magnesium platinum silicide (Mg2PtSi2) (P4/mbm, #127) by r²SCAN+SOC -> near-Fermi-level density of states (DOS, window half-width ≈ 0.2 eV) 0.229 states/eV per atom